We ran HSE06-D3(BJ)//r2SCAN+rVV10 on the reaction SiH3(NiPr2) → SiH3* + NiPr2* (dissociative adsorption) on clean anatase-TiO<sub>2</sub>(101) (lateral cell size 1.16 nm²) (remark: r2SCAN+rVV10 missed its lab check on barriers) and found that its E(TS) − E(adsorbed reactants) is 0.64 eV, its energy of the transition state with respect to the infinitely separated reactants is -0.43 eV, its activation barrier for the reverse reaction is 0.75 eV and its overall energy barrier (largest rise from any state to a subsequent one) is 0.64 eV. We ran RPBE//rev-vdW-DF2 on Co(CH<sub>3</sub>N(CH<sub>2</sub>)CH<sub>2</sub>CH<sub>2</sub>N(CH<sub>3</sub>)CH<sub>3</sub>)Cl<sub>2</sub>* → CoCl<sub>2</sub>* + CH<sub>3</sub>N(CH<sub>2</sub>)CH<sub>2</sub>CH<sub>2</sub>N(CH<sub>3</sub>)CH<sub>3</sub>* over the Co/Si-terminated CoSi<sub>2</sub> (110) surface (remark: this method puts whole depositions too far uphill) and found that its reaction energy at infinite separation of the adsorbed species is -0.18 eV. We ran r2SCAN+rVV10//rev-vdW-DF2 on the step SiH<sub>3</sub>Cl* → SiH<sub>3</sub>* + Cl* on Cl-precovered NiSi(111) (Ni/Si termination, 6.9 Cl nm⁻²) (lateral cell area: 1.16 nm²) (remark: the same calculation in rev-vdW-DF2 missed its lab check on clean surfaces' barriers; the surface itself rearranges; the layer rearranges into a higher form than its reference, and a lower one may exist; the clean surface was searched harder than the layer; DFT didn't follow the whole path; it binds differently on the clean surface) and found that its ΔE<sub>TS</sub> relative to the clean surface (gas-phase reference for both) is 0.91 eV. When the Li-S pair (Li<sub>Ga</sub>–S<sub>N</sub>) in wurtzite gallium mononitride (charge +1, spin 1, about Cs symmetry, nucleus: Ga with 4 N at 1.92 to 1.98 Å, 1.98 Å from the atom with the most spin, mean of 2 alike) is calculated with PBEsol on HSE06 geometries, the e²qQ/h for ⁶⁹Ga is 14.4 MHz and the spin-up minus spin-down electron count in the atom's Voronoi cell is 0.003 electrons. We ran DFT-r2SCAN on Au substituting for C in zirconium(IV) carbide (Fm-3m, no. 225) and found that its Bader charge on Au is -1.09 e, its Au magnetic moment is 0 Bohr magnetons, its trace of the relaxation volume tensor is 17.7 Å3, its d<sub>min</sub>(Au-Zr) is 2.60 Å and its d<sub>min</sub>(Au-C) is 3.34 Å. We ran DFT-r2SCAN on B on Ga's site next to O on As's site in zinc-blende GaAs (F-43m) (charge +1, Cs symmetry, atom: the defect's B, with 1 O and 2 As as neighbours) (remark: the structure may be metastable in r2SCAN) and found that its maximum eigenvalue of the atom's 3×3 on-site Hessian block (all other atoms frozen) is 42.9 eV/Å², its self-force constant along the middle principal axis with the rest of the lattice frozen is 9.89 eV/Å² and its minimum principal value of the onsite force-constant tensor Φ<sub>ii</sub> (all other atoms clamped) is 5.34 eV/Å². We ran r2SCAN with a full core hole on an O atom (of a hydroxyl; neighbours Ga at 1.96 Å (which has 5 O), In at 2.26 Å (6 O), In at 2.26 Å (6 O); H at 1.004 Å; 1.0 Å from the defect) at interstitial H (charge +1; as a hydroxyl; nearest metals Ga at 2.5 Å, Ga at 2.5 Å, Zn at 2.6 Å, In at 2.7 Å and In at 2.7 Å) in amorphous mixed oxide of indium, gallium and zinc in the atomic proportions 2:1:2 (remark: such values missed their lab check; a learned potential made the glass; includes a lasting rearrangement of the glass) and found that its chemical shift of the O K absorption edge onset vs. the same atom with the defect absent is 2.19 eV and its ΔE<sub>centroid</sub> (O K-edge XAS, relative to the same atom without the defect) is 1.18 eV. When SiGe (F-43m) with Cd on 1.56% of the Si sites (3.7×10²⁰ cm⁻³) (ordered alloy, periodic array of neutral dopants, at the undoped r2SCAN lattice, no spin-orbit coupling) is calculated with DFT-r2SCAN (remark: not checked against measurements; its carriers are neither clearly free nor bound; the valence band edge is ill-defined), the valence band edge shift due to doping (lowest split component) is -0.271 eV, the spectral weight w of the lowest-lying state split from the VB edge is 40 %, the change in energy with doping of the next-to-lowest level arising from valence band edge splitting is 0.279 eV and the spectral weight in the next-to-lowest level arising from valence band edge splitting is 58 %. When the band of the O-H stretch of hydrogen-bonded OH bonded to Si (one mode per cell) at the reacting site before the step O-Hf(OMe)3* → O-HfH(OMe)2* + H2C=O (earlier: Hf(OMe)4 monomer binds at O-H and loses OMe as MeOH) on alpha-cristobalite SiO<sub>2</sub> (101) surface carrying 4.9 × 10¹⁴ single silanols/cm² (A<sub>cell</sub> = 1.6 nm²) is calculated with r2SCAN+rVV10 (remark: not checked against measurements), the surface-normal component of the infrared intensity per cell is 260 km/mol. When the exchange reaction NiHCl(g) + SiH<sub>4</sub>(g) → NiH<sub>2</sub>(g) + SiH<sub>3</sub>Cl(g) is calculated with r2SCAN-D4//ωB97X-D3(BJ) (remark: not checked against measurements; the saddle lies below the separated products), the activation enthalpy at 298 K relative to the separated reactants on the triplet surface is 27.7 kJ/mol. When a Ti interstitial defect in tetragonal germanium(IV) oxide (using elemental reference phases for the atomic chemical potentials) is calculated with rev-vdW-DF2 with HSE06 band edges (remark: a lower state may be missing; an unsure finite-size correction; not checked against measurements), the formation energy ΔE<sub>f</sub> with the Fermi level at the center of the bandgap is -1.52 eV and the equilibrium charge state for a mid-gap Fermi level is 4 e. We ran rev-vdW-DF2 on Zn_Ti in Ti<sub>5</sub>Si<sub>3</sub>(0001) (Si/Ti-terminated, site depth 0.2 Å) and found that its perpendicular height of zinc measured from the outermost atoms of the clean surface is -0.33 Å, its shift of Zn from its lattice site is 0.30 Å, its closest zinc–silicon contact distance is 2.58 Å, its closest zinc–titanium contact distance is 2.90 Å, its Bader charge on Zn is -0.19 e and its greatest distance moved by a host atom is 0.11 Å. When a surface Ga atom (bonded to 5 O, and to O of the adsorbate; 1.8 Å below the adsorbate-free surface's top heavy atom) beside intact adsorbed MeOH on hydroxylated (010) surface of β-Ga<sub>2</sub>O<sub>3</sub> with OH densities of 5.8 nm⁻² (terminal) and 5.8 nm⁻² (bridging) (0.73 nm⁻² coverage) is calculated with HSE06 ΔSCF on r2SCAN+rVV10 geometries (remark: its lab check passed, but had no case like this), the Ga 2p3/2 CLS relative to the substrate component is 0.09 eV. When an N atom (bonded to 3 Ga at 1.90 to 1.93 Å; 3.3 Å from the defect's centre; 1.4 Å into the GaN from the interface at the N face (000-1) of GaN) at an N dangling bond (backed by three Ga) with S in place of the N (charge +1; spin moment 1 μB; 0.6 Å into the GaN from the interface at the N face (000-1) of GaN) in a stack of Al<sub>2</sub>SiO<sub>5</sub>/GaN(0001) is calculated with DFT-HSE06 (remark: one small model of the interface; its carriers may lie in a trap of the stack's own), the ground-state IAO charge of N is -0.58 e. We ran a mean-field microkinetic model on r2SCAN+rVV10//rev-vdW-DF2 (worse than guessing on published processes) on thermal ALD of Rh on Rh(211) from Rh(MeCp)(chd), then O3, then H2 (doses: 10 Pa for 2 s then 100 Pa for 10 s then 100 Pa for 10 s, with 5 s purges, chd: 1,3-cyclohexadiene) (remark: this model missed its lab check; every site acts as a step edge in the model; the precursor already loosens a ligand as it lands; the model has no sink for the precursor's carbon, so any that stays limits growth; the slab's lower magnetic state isn't used; self-limited growth) and found that its net Rh gain per ALD cycle at a substrate temperature of 100 °C is 0.26 atoms/nm², its net Rh gain per ALD cycle at a substrate temperature of 200 °C is 3.9 atoms/nm², its net Rh gain per ALD cycle at a substrate temperature of 300 °C is 3.4 atoms/nm² and its net Rh gain per ALD cycle at a substrate temperature of 400 °C is 17 atoms/nm². We ran r2SCAN-D4//ωB97X-D3(BJ) on an intermediate of the gas-phase reaction Ru(C2H5)Cp(CO)2 + C6H5OH → Ru(OC6H5)Cp(CO)2 + C2H6 (singlet, whose only reacting bonds are the old Ru-C and the new H-C, off the path; second reactant: a molecular model of a phenolic hydroxyl; surface modeled: an oxidised carbon mask, or a resist) (remark: not checked against measurements) and found that its enthalpy at 298 K with respect to the infinitely separated reactants is 152.4 kJ/mol. When the reaction H2* → 2 H* on Al-terminated Al3Ta(110) precovered with 6.5 I per nm² (1.4 nm² cell) is calculated with harmonic transition-state theory on optB88-vdW//rev-vdW-DF2 (remark: the same calculation in rev-vdW-DF2 missed its lab check on clean surfaces' barriers; the surface itself rearranges; the layer rearranges into a lower form than its reference; the layer has a lower arrangement that the search missed; the layer rearranges into a higher form than its reference, and a lower one may exist; the saddle is mainly another motion than the bond's breaking), the log10 k<sub>b</sub> (s⁻¹ per site, unit coverages) at 300 °C is 4.4. We ran DFT-r2SCAN on a Zn interstitial defect in cubic aluminum monophosphide (charge state +2) and found that its diagonal element of the isotropic on-site force-constant matrix of Zn is 6.3 eV/Å². When Ir substituting for Si in beta-trisilicon tetranitride (BTE-RTA, T = 300 K, q = +1, n<sub>def</sub> = 1e20 cm⁻³, carrier-phonon scattering not included) is calculated with PBEsol (partly with r2SCAN force constants) + T-matrix and Boltzmann transport (remark: the same calculation in r2SCAN missed its lab check on dopants that give free carriers; the defect's scattering is probably a little low; this method makes the pure crystal's conductivity far too high), the phonon frequency at 50% thermal conductivity accumulation is 5.9 THz and the phonon mean free path ℓ at which the normalised accumulated κ is 50% is 29 nm. We ran HSE06 on r2SCAN geometries on an O atom (bonded to 1 In and 2 Ga; 2.96 Å from the defect) at an O vacancy (charge 0; the missing O was bonded to 4 Ga; nearest metals Ga at 1.9 Å, Ga at 1.9 Å, Ga at 2.4 Å, Ga at 2.8 Å and Ga at 3.1 Å) in amorphous ternary oxide containing indium and gallium in a mole ratio of 1 to 5 (remark: such values missed their lab check; a learned potential made the glass; includes a lasting rearrangement of the glass) and found that its ¹⁷O QCC (C_Q) is 6.92 MHz. When a Ga atom (bonded to 5 O; 3.15 Å from the defect) at an O vacancy holding two H (charge +2; as one H on metal and a hydroxyl; the missing O was bonded to 3 Ga; nearest metals Ga at 1.6 Å, Ga at 2.6 Å, Ga at 3.0 Å, Ga at 3.3 Å and Ga at 3.3 Å) in amorphous ternary oxide containing gallium and zinc in a mole ratio of 5 to 1 is calculated with DFT-r2SCAN (remark: such values missed their lab check; a learned potential made the glass; the sign means little, as η is near 1), the ⁷¹Ga quadrupole coupling C_Q (eQV_zz/h) is 9.3 MHz and the electric field gradient asymmetry parameter is 0.97. When In substituting for Sn in rutile tin(IV) oxide (charge 0, spin 1/2, about Cs symmetry, nucleus: Sn with 6 O at 2.01 to 2.17 Å, 2.17 Å from the atom with the most spin) is calculated with PBEsol on HSE06 geometries (remark: the isotropic part lacks core polarization), the isotropic component of the tin-119 hyperfine tensor is 123 MHz and the axial component b of the tin-119 hyperfine tensor (A∥ = A<sub>iso</sub> + 2b) is 3.02 MHz. We ran DFT-r2SCAN on a Ga atom (bonded to 4 O; to 5 O without the defect; 2.43 Å from the defect) at an O vacancy (charge +2; the missing O was bonded to 2 Ga and 1 Zn; nearest metals Zn at 2.1 Å, Ga at 2.4 Å, Zn at 2.9 Å, Ga at 2.9 Å and In at 3.1 Å) in InGaZnO<sub>4</sub> (amorphous) (remark: such values missed their lab check; a learned potential made the glass) and found that its ⁷¹Ga quadrupole coupling C_Q (eQV_zz/h) is -17.4 MHz and its electric field gradient asymmetry parameter is 0.17. When Bi on In's site in In3AlAs4 (P-43m) (an ordered alloy, in the growth that favours it most, with chemical potentials relative to the elements of 0 eV for Bi and -0.64 eV for In) is calculated with r2SCAN+rVV10 with HSE06 band edges (remark: not checked against measurements), the formation energy in the +2 charge state with the Fermi level at the valence band maximum is 0.37 eV, the formation energy in the +1 charge state with the Fermi level at the valence band maximum is 0.57 eV, the formation energy in the 0 charge state with the Fermi level at the valence band maximum is 1.24 eV, the formation energy in the -1 charge state with the Fermi level at the valence band maximum is 3.20 eV and the formation energy ΔE<sub>f</sub> with the Fermi level at the center of the bandgap is 1.09 eV.